First-principles data

Compound & Symmetry & Functional & Result \\
\hline
InAlSb$_{2}$ & I$\bar{4}$2d & AMSET without the carriers' screening of phonons (r2SCAN's bands fitted to HSE06's, with spin-orbit coupling) & S (AMSET, n$_{e}$ = 10¹⁹ cm⁻³, T = 900 K) -318 μV/K; Fröhlich scattering rate for electrons in the pristine material at 900 K 28.2 per ps \\
AgZn$_{2}$AlTe$_{4}$ & I$\bar{4}$2m & AMSET without the carriers' screening of phonons (r2SCAN's bands fitted to HSE06's, with spin-orbit coupling) & S (AMSET, n$_{e}$ = 10¹⁹ cm⁻³, T = 900 K) -253 μV/K; Fröhlich scattering rate for electrons in the pristine material at 900 K 77.3 per ps; relative contribution of polar optical phonons to electron scattering in the pure crystal at 900 K 89 %; n-type electrical conductivity from AMSET at a carrier density of 10¹⁹ cm⁻³ and T = 900 K 118 S/cm \\